Simulation summary

We ran HSE06 hybrid DFT on an F-decorated regular Ge-Ge bond near the Ge(001)/nitrided GeO2 interface (1.1 Å into the Ge from interface 2) (remark: one site in one model; not checked against measurements) and found that its ΔE_pass (molecular F2 reference, E_F at Ge midgap, negative if exothermic) is -2.30 eV and its energy of the passivation reaction consuming HF and liberating 1/2 H2, for a Fermi level in the middle of the Ge gap (negative values exothermic) is 0.61 eV.